Calculated properties

| formula | case | method | remark | result |
|---|---|---|---|---|
| amorphous In-Ga oxide (In:Ga = 1:5) | Ga atom (bonded to 4 O; 3.88 Å from the defect) at interstitial H (charge -1; as H on metal; nearest metals Ga at 1.5 Å, Ga at 2.6 Å, Ga at 2.7 Å, In at 2.8 Å and Ga at 3.1 Å) | LAK on r²SCAN geometries | such values missed their lab check; a learned potential made the glass; usually not the lowest form at this charge; includes a lasting rearrangement of the glass | nuclear quadrupole coupling constant C_Q of ⁷¹Ga -16.7 MHz |
| clean Mo(110) surface | band of the C-H stretch of CH3 bonded to Mo and Si (the highest in wavenumber of 3 such; 2 modes per cell) at the reacting site after the step SiHMe3 → SiMe3* + H*, 1.1 nm² surface cell | r²SCAN+rVV10 | not checked against measurements; the product may have lower forms | out-of-plane IR intensity per cell 6.0 km/mol |